Simulation summary

| formula | symmetry | functional | result |
|---|---|---|---|
| rhombohedral K3O8ReTe | No. 160 | DFT-HSE06 | calculated Eg 4.82 eV |
| triclinic TlCu2MoCl8 (thallium copper molybdenum chloride) | No. 2 | r2SCAN+U+rVV10 | conduction-band effective mass 23° off the bc-plane normal 9.2 m_0; electron m* at 5° relative to [111] 13 m_0; electron m* at 24° relative to [01−1] 20 m_0 |
| triclinic Cr3O14P4 | No. 2 | r2SCAN+U shifted to the HSE06 gap | direct absorption edge (α = 1 μm⁻¹) 3.05 eV; calculated onset energy in excess of the band gap Eg 0.03 eV; direct absorption edge (α = 10 μm⁻¹) 5.76 eV; direct contribution to the absorption coefficient at 589 nm 0.00 per μm; ideal solar cell efficiency η (thickness L = 0.5 μm, direct absorption) 2.8 % |
| RbMgPuBr6 | P-31c | r2SCAN+rVV10 | saturation magnetic polarisation Js 0.18 T |